DFT results

C30H22Cl2N2O4Pt (P-1)
functional: HSE
theoretical band gap Eg: 3.2 eV

monoclinic Cu2MgCa2 (C2/c)
functional: r²SCAN
3d-projected local density of states at the Fermi level per eV per calcium atom: 0.53
3d-projected local density of states at the Fermi level per eV per copper atom: 0.063

monoclinic V3Mn2O8 (C2/m)
functional: HSE
theoretical band gap Eg: 2.2 eV

orthorhombic TaAg3Te2Se2 (Cmm2)
functional: r2SCAN+rVV10
average electron effective mass: 1.10 mₑ

orthorhombic Co2N (Cmmm)
functional: r²SCAN
Q_LSP (−ε′/ε″) at 633 nm: 0.05
solar absorptivity of the opaque material: 40 %
daylight transmittance of a 10 nm film: 18 %
width of the photon-energy range with hyperbolic dispersion: 0.00 eV
⟨ε2^inter⟩ (800–2500 nm): 45

Zr6NiTe2 (P-62m)
functional: r²SCAN
remark: metallic, and in good metals electrons carry most of the heat
B/G: 1.82
longitudinal speed of sound: 5.30 km/s
shear sound velocity: 2.99 km/s
Debye-averaged speed of sound: 3.32 km/s
Debye characteristic temperature: 357 K
minimum lattice thermal conductivity κ_min: 0.82 W/(m·K)

orthorhombic CaBr2·H2O (Pnma)
functional: r2SCAN+rVV10
effective mass of electrons along the crystallographic b axis: 0.43 mₑ
electron m* (∥ c): 0.97 mₑ
electron effective mass along a: 1.1 mₑ

triclinic CeH2I3 (P-1)
functional: r2SCAN+rVV10
energy above the convex hull: 75 meV/atom
crystal binding energy relative to isolated atoms: 3.27 eV atom⁻¹
theoretical density: 3.97 g/cc
energy of formation including the spin-orbit interaction: -1.024 eV atom⁻¹

tetragonal OsPb2LiO6 (I4/m)
functional: r²SCAN
E_f: -1.4 eV atom⁻¹

monoclinic NiSiSb (P2_1/c)
functional: r²SCAN
unscreened Drude plasma energy: 1.89 eV
lowest principal unscreened plasma frequency: 1.67 eV
lowest plasmon excitation energy: 18.14 eV
solar absorptivity of the opaque material: 41 %
daylight transmittance of a 10 nm film: 11 %
width of the photon-energy range with hyperbolic dispersion: 0.00 eV

Ba5PdAu4 (P4/mmm)
functional: r²SCAN
reflection dip wavelength λ_dip: 400 nm
dip reflectance: 22 %

IrInSn2 (Cmcm)
functional: r²SCAN
Sn 5s electron count per atom (filled states): 1.4
EF-referenced center of mass of the occupied Sn 5s partial DOS: -7.95 eV
Sn 5p electron count per atom (filled states): 2.5
EF-referenced center of mass of the occupied Sn 5p partial DOS: -4.37 eV